Computed values

RPBE//rev-vdW-DF2 run on dissociation of adsorbed cyclo[CH2CH2CH2CH2CH2CH2] into cyclo[CH2CH2CH2CH2CH2CH]* and H* on Mo(321) (remark: the reactant is unbound in this method, so this means little) finished: E_a from the adsorbed reactant = 0.77 eV
RPBE//rev-vdW-DF2 run on reaction Ru(EtCp)* → Ru(cyclo[C(CHCH3)CHCHCHCH])* + H* on Ru(0001) finished: E_a from the adsorbed reactant = 1.09 eV